Simulation summary

With r2SCAN+rVV10, we obtain for Ge11Sb25Se64 glass (remark: a learned potential made the glass) a density ρ of 4.821 g cm⁻³, a modulus of elasticity of 17.1 GPa, a mean coordination number of 2.55, an average bond distance of 2.537 Å and a formation energy of -0.190 eV per atom. With r2SCAN meta-GGA, we obtain for SiOxNy glass (O:N = 52:48) (remark: a learned potential made the glass) a static dielectric constant of 6.42. Calculations on Ge25Se48Te27 glass with r2SCAN meta-GGA (remark: a learned potential made the glass) yield a static dielectric constant of 12.2. Calculations on Si0.58B0.42O1.79 glass with r2SCAN meta-GGA (remark: a learned potential made the glass) yield a static dielectric constant of 3.72. Calculations on Ge46S49Te5 glass with r2SCAN meta-GGA (remark: a learned potential made the glass) yield a static dielectric constant of 14.0. Calculations on SiBOxNy glass (Si:B = 76:24, O:N = 82:18) with r2SCAN+rVV10 (remark: a learned potential made the glass) yield a density ρ of 2.163 g cm⁻³, a modulus of elasticity of 69.4 GPa, a mean cation coordination number of 3.72, an average bond distance of 1.600 Å and a formation energy of -2.44 eV per atom. Calculations on amorphous Si10Te50S40 with r2SCAN+rVV10 (remark: a learned potential made the glass) yield a density ρ of 4.196 g cm⁻³, a modulus of elasticity of 16.9 GPa, a mean coordination number of 2.32, an average bond distance of 2.466 Å and a formation energy of -0.100 eV per atom. Calculations on Ge50S30Sb14Si6 glass with r2SCAN with HSE06's shift (remark: a learned potential made the glass) yield a refractive index at 1550 nm of 4.102.